Simulation summary

* Y4CAsS2 in I4/mmm: r²SCAN field gradient Vzz (C) -1.56 ×10²¹ V/m², field gradient's asymmetry (C) 0.00, field gradient Vzz (As) 9.05 ×10²¹ V/m², field gradient's asymmetry (As) 0.00, quadrupole coupling size (As) 68.1 MHz, highest NQR line (As) 34.0 MHz
* Ta4InGeC2 in P-6m2: r²SCAN quadrupole coupling size (Ge) 53.3 MHz, highest NQR line (Ge) 8.89 MHz, field gradient Vzz (C) 0.02 ×10²¹ V/m²